DFT results

Formula & Space group & Functional & Result & lab value \\
\hline
Cu3Co4Ag & Cm & DFT-PBEsol & D$_{calc}$ 9.566 g/cc; mean NN distance 2.436 Å; unit-cell edge length a 9.310 Å; lattice parameter b 2.553 Å; c lattice constant 8.763 Å; lattice angle β of the conventional cell 117.1 ° & - \\
Y2MnCu4As3 & P-4m2 & DFT-PBEsol & D$_{calc}$ 7.294 g/cc; mean NN distance 2.508 Å; unit-cell edge length a 3.918 Å; c lattice constant 10.55 Å; average distance from the Cu site to the atoms in its nearest-neighbour shell 2.439 Å & - \\
orthorhombic PbTiO$_3$ & Amm2 & DFT (r2SCAN) & D$_{calc}$ 8.004 g/cc; mean NN distance 1.989 Å; unit-cell edge length a 3.907 Å; lattice parameter b 5.621 Å; c lattice constant 5.726 Å; average distance from the Pb site to the atoms in its nearest-neighbour shell 2.435 Å & PbTiO3 (tetragonal, P4mm): density = 7.94 g/cm³ (calculated from crystal structure) \\
orthorhombic Na$_2$CuSbS$_4$ & Pmm2 & DFT (r2SCAN) & D$_{calc}$ 2.989 g/cc; mean NN distance 2.467 Å & - \\